Simulation summary

Q: What does HSE give for cubic BP (temperature: 300)?
A: The maximum directional lattice thermal conductivity κ_lat at T = 300 K (BTE with HSE06 force constants) is 555.09 W/(m·K), the κ_L,avg (300 K, isotopically pure, BTE, HSE06) is 628.21 W/(m·K), the proportion of heat-carrying phonon scattering due to 4-phonon interactions at 300 K (Peierls-Boltzmann equation, HSE06 hybrid functional) is 2.2 %, the phonon MFP at 50% of cumulative κ_L at 300 K from the HSE06 Boltzmann transport equation is 701.7 nm, the aa component of the lattice thermal conductivity tensor at 300 K (phonon Boltzmann equation, DFT-HSE06) is 555.09 W/(m·K) and the lattice thermal conductivity along the b axis at 300 K from the Boltzmann transport equation with HSE06 is 555.09 W/(m·K).
As measured, it has a thermal conductivity of 540 W/(m K).

Task: estimate the HSE result for Ag2BeO4Si in Pc (temperature: 300).
Answer: maximum directional lattice thermal conductivity κ_lat at T = 300 K (BTE with HSE06 force constants) 2.71 W/(m·K), κ_L,avg (300 K, isotopically pure, BTE, HSE06) 2.62 W/(m·K), proportion of heat-carrying phonon scattering due to 4-phonon interactions at 300 K (Peierls-Boltzmann equation, HSE06 hybrid functional) 20.9 %, phonon MFP at 50% of cumulative κ_L at 300 K from the HSE06 Boltzmann transport equation 23.5 nm, aa component of the lattice thermal conductivity tensor at 300 K (phonon Boltzmann equation, DFT-HSE06) 2.69 W/(m·K) and lattice thermal conductivity along the b axis at 300 K from the Boltzmann transport equation with HSE06 2.71 W/(m·K)

Task: estimate the HSE result for CsO6SbSc2 in R-3 (temperature: 300).
Answer: maximum directional lattice thermal conductivity κ_lat at T = 300 K (BTE with HSE06 force constants) 6.39 W/(m·K), κ_L,avg (300 K, isotopically pure, BTE, HSE06) 4.65 W/(m·K), proportion of heat-carrying phonon scattering due to 4-phonon interactions at 300 K (Peierls-Boltzmann equation, HSE06 hybrid functional) 13.0 %, phonon MFP at 50% of cumulative κ_L at 300 K from the HSE06 Boltzmann transport equation 18.0 nm, aa component of the lattice thermal conductivity tensor at 300 K (phonon Boltzmann equation, DFT-HSE06) 6.39 W/(m·K) and lattice thermal conductivity along the b axis at 300 K from the Boltzmann transport equation with HSE06 6.39 W/(m·K)

Q: What does HSE give for CaNiCo2O6 in P-31m (temperature: 300)?
A: The maximum directional lattice thermal conductivity κ_lat at T = 300 K (BTE with HSE06 force constants) is 53.45 W/(m·K), the κ_L,avg (300 K, isotopically pure, BTE, HSE06) is 39.79 W/(m·K), the proportion of heat-carrying phonon scattering due to 4-phonon interactions at 300 K (Peierls-Boltzmann equation, HSE06 hybrid functional) is 4.7 %, the phonon MFP at 50% of cumulative κ_L at 300 K from the HSE06 Boltzmann transport equation is 52.2 nm, the aa component of the lattice thermal conductivity tensor at 300 K (phonon Boltzmann equation, DFT-HSE06) is 53.45 W/(m·K) and the lattice thermal conductivity along the b axis at 300 K from the Boltzmann transport equation with HSE06 is 53.45 W/(m·K).

Task: estimate the HSE result for La2W2O9 in P-1.
Answer: maximum directional lattice thermal conductivity κ_lat at T = 300 K (BTE with HSE06 force constants) 2.51 W/(m·K)

Task: estimate the HSE result for GaLaO6Te in P312 (temperature: 300).
Answer: maximum directional lattice thermal conductivity κ_lat at T = 300 K (BTE with HSE06 force constants) 7.70 W/(m·K), κ_L,avg (300 K, isotopically pure, BTE, HSE06) 7.36 W/(m·K), proportion of heat-carrying phonon scattering due to 4-phonon interactions at 300 K (Peierls-Boltzmann equation, HSE06 hybrid functional) 4.1 %, phonon MFP at 50% of cumulative κ_L at 300 K from the HSE06 Boltzmann transport equation 33.1 nm, aa component of the lattice thermal conductivity tensor at 300 K (phonon Boltzmann equation, DFT-HSE06) 7.70 W/(m·K) and lattice thermal conductivity along the b axis at 300 K from the Boltzmann transport equation with HSE06 7.70 W/(m·K)

Task: estimate the HSE result for Cs2HfO3 in Cmcm (temperature: 300).
Answer: maximum directional lattice thermal conductivity κ_lat at T = 300 K (BTE with HSE06 force constants) 2.18 W/(m·K), κ_L,avg (300 K, isotopically pure, BTE, HSE06) 1.16 W/(m·K), proportion of heat-carrying phonon scattering due to 4-phonon interactions at 300 K (Peierls-Boltzmann equation, HSE06 hybrid functional) 32.0 %, phonon MFP at 50% of cumulative κ_L at 300 K from the HSE06 Boltzmann transport equation 2.5 nm, aa component of the lattice thermal conductivity tensor at 300 K (phonon Boltzmann equation, DFT-HSE06) 0.54 W/(m·K) and lattice thermal conductivity along the b axis at 300 K from the Boltzmann transport equation with HSE06 0.74 W/(m·K)

Q: What does HSE give for CsO3Ta in P21/c?
A: The maximum directional lattice thermal conductivity κ_lat at T = 300 K (BTE with HSE06 force constants) is 1.35 W/(m·K).